DFT results

When the reaction As-Se + H2 → As-H + H-Se of one molecule with one As-Se bond in amorphous As2Se3 (at one 2.46 Å bond picked as typical, with the attacked As bonded to 3 Se, and the leaving Se to 1 Se and 1 As at an angle of 108° to the bond, in the product) is calculated with r2SCAN+rVV10 (remark: a learned potential made the glass), the As(attacked)–Se(leaving) distance is 4.00 angstrom, the d(As–H) between the attacked atom and the attacking atom from the molecule is 1.53 angstrom, the H–H separation between the attacking and transferring atoms of the molecule is 3.62 angstrom and the distance of the transferred hydrogen atom from the leaving selenium atom is 1.49 angstrom.